[r2SCAN] Al_Si substitutional defect at the (101) twin boundary in MnP-type NiSi, most stable site, one solute atom per 1.01 nm²: distance from the Al solute to the nearest Ni atom = 2.39 Å, distance from the Al solute to the nearest Si atom = 2.71 Å, Bader charge of solute Al = 1.94 e, Voronoi volume V_V of solute Al = 14.3 Å^3